First-principles data

HSE06 gives the (110) facet of orthorhombic TlCuHfS3 (thallium copper hafnium sulfide) (Cmcm) (10.6 Å film) a computed minimum direct energy gap of 1.996 eV.

r2SCAN gives Cu substituting for In in thortveitite-type In2Ge2O7 (C2/m) (1 in 6) a total spin magnetic moment of the cell of 2 μB and a largest atomic spin magnetic moment of 1.054 μB.

r2SCAN gives orthorhombic In4AlGaP2Bi4 (C222) an average volume per atom of 31.8 A^3/atom.

r2SCAN predicts that the orthorhombic Ga2Al3P3Sb2 (100) surface (Imm2) (8.1 Å film) has an electron affinity of 4.06 eV.

HSE06 gives TaNbMo2As8 (Pm) a computed energy band gap of 0.00 eV.

LDA predicts that the (110) surface of Ti5Mo3 (P4/mmm) (4.5 Å film) has a vacuum work function of 4.81 eV.

vdW-DF-cx predicts that a (110) surface slab of Mg-Zr-Ni compound MgZrNi2 (about 9 Å thick, with Al for the outermost Mg) has a density of states within about 0.2 eV of the Fermi energy of 0.688 states/eV per atom.

PBEsol gives orthorhombic GdPd2Ge2 (gadolinium palladium germanide) (Fmmm) an average volume per atom of 18.0 A^3/atom.

MACE-MPA-0 (machine-learned potential) gives a neutral Ti-on-Li antisite (TiLi) in rhombohedral LiTi3O6 (lithium titanium oxide) (R3) (40-atom cell, from the pure elements) a ΔE_f of 0.02 eV.

HSE06 predicts that triclinic YBi5Sc2O12 (yttrium bismuth scandium oxide) (P1) has a computed energy band gap of 3.48 eV.

SCAN+rVV10 gives tetragonal Sc-Pd-Pb compound Sc2Pd2Pb (P4/mbm) (remark: doubtful: it includes the strain energy of another functional's geometry) a formation energy per atom of -0.91 eV atom⁻¹.

PBEsol gives orthorhombic VCrGe2O8 (Imm2) an average volume per atom of 9.5 A^3/atom.